First-principles data

At the HSE06 hybrid DFT level, Pd8Cu2In (100) (No. 12) (t_film = 13.2 Å) shows a WF of 4.76 eV.

At the HSE06 hybrid DFT level, Co6BSn2 (111) (No. 225) (t_film = 4.3 Å) shows a WF of 4.38 eV.

According to BEEF-vdW, Y4SeS2 (10-11) (No. 166) (t_film = 10.0 Å) has a WF of 3.61 eV.

According to r2SCAN+SOC, the (010) surface of Hf5Ga (Cmmm) (13.1 Å film) has a WF of 4.13 eV.

According to r2SCAN meta-GGA, IrRhZnAl (110) (No. 216) (t_film = 8.4 Å) has a WF of 4.82 eV.

At the DFT (PBEsol) level, the (010) surface of AgCu6 (Immm) (7.0 Å film) shows a WF of 4.49 eV.

At the r2SCAN meta-GGA level, Hf2Ga5 (100) (No. 127) (t_film = 14.0 Å) shows a WF of 3.99 eV.

At the DFT (PBEsol) level, the (100) surface of Ni5O8 (C2/m) (13.5 Å film) (remark: not the ground state) shows a WF of 5.54 eV.